Computed values

Task: estimate the r²SCAN result for V_O with SH added, near the amorphous HfO2/amorphous In2O3 interface (0.6 Å into the amorphous In2O3 from interface 1) (remark: one site in one model; the glass itself may hold the carrier; the passivant doesn't stay bonded at the defect; includes a wider rearrangement of the stack; its depth differs with its charge; the same calculation in HSE06 missed its lab check).
Answer: +5/+3 trap level above the valence band edge of amorphous In2O3 0.50 eV